Computed values

compound & symmetry & method & result \\
\hline
Ba$_2$AgTl$_4$Al$_3$ intermetallic & #115 & PBEsol & formation energy from the elements -0.22 eV/atom \\
CaBi2Ta2O9 & I4/mmm & HSE06 & calculated E$_{gap}$ 3.54 eV \\